Simulation summary

Task: estimate the DFT-LDA result for the ordered MoAs$_{0.5}$P$_{0.5}$ (100) surface (Pmn2$_1$) (film 6.6 angstroms in thickness) (remark: doubtful: it includes the strain energy of another functional's geometry).
Answer: specific surface energy 2.17 J/m^2

Task: estimate the DFT-LDA result for the (100) surface of Mn2SiGe (P21) (13.7 Å film) (remark: doubtful: it includes the strain energy of another functional's geometry).
Answer: specific surface energy 2.17 J/m^2

Task: estimate the GGA-PBE result for Sc$_4$C$_3$N (Pm$\bar{3}$m).
Answer: average volume per atom 12.5 Å^3/atom

Task: estimate the r²SCAN+rVV10 result for SnGe5Se2Te4 (Cm) (remark: doubtful: it includes the strain energy of another functional's geometry).
Answer: enthalpy of formation -0.10 eV per atom

Task: estimate the GGA-PBEsol result for a neutral native O interstitial ($\mathrm{O_{i}}$) in tetragonal rutile tin dioxide (Sn-rich environment, 24 atoms per supercell).
Answer: defect formation enthalpy ΔH$_f$ 4.90 eV

Task: estimate the GGA-PBEsol result for RuIr (P$\bar{6}$m2).
Answer: density of states within about 0.2 eV of the Fermi energy 0.861 states/eV per atom and avg. Fermi velocity v$_F$ 5.614 10⁵ m/s

Q: What does GGA-PBE give for the TiTa (010) surface (Cmmm) (film 4.6 angstroms in thickness)?
A: The specific surface energy is 2.06 J/m^2.

Task: estimate the PET-OMAD-S (machine-learned potential) result for the MoGeSi (110) surface (I4mm) (film 11.5 angstroms in thickness).
Answer: specific surface energy 1.85 J/m^2